Within one-shot HSE06 on r²SCAN+rVV10 orbitals and geometries, an M-phase (P21/c) HfO₂ (-111) film with 5 layers of metal ions and vacuum on both sides (with 5 H2O taken up on each face per 44 Å² cell) (remark: not checked against measurements; some molecules are loosely bound and turn easily; sensitive to the arrangement of H; the k-mesh can miss a band edge) is found to have a bulk-referenced electron affinity (average of the two surfaces) of 1.53 eV.
Within one-shot HSE06 on r²SCAN+rVV10 orbitals and geometries, an antipolar o-ZrO₂ (010) film (Pbca, freestanding, 6 cation layers thick) (indexed on a 10.1 × 5.3 × 5.1 Å cell, in-plane lattice relaxed, with areas as cut, bare) (remark: not checked against measurements; the k-mesh can miss a band edge) is found to have a bulk-referenced electron affinity (average of the two surfaces) of 4.13 eV.